[ωB97X-D3(BJ)] gaseous B2Br4⁺, doublet, cation of: diboron tetrabromide: Hirshfeld charge on each Br atom = 0.20 e, Hirshfeld charge on each B atom = 0.10 e, Hirshfeld spin population on each Br atom = 0.15, Hirshfeld spin population on each B atom = 0.19
[ωB97X-D3(BJ)] gaseous B2Br4⁻, doublet, anion of: diboron tetrabromide: Hirshfeld charge on each Br atom = -0.19 e, Hirshfeld charge on each B atom = -0.12 e, Hirshfeld spin population on each Br atom = 0.07, Hirshfeld spin population on each B atom = 0.35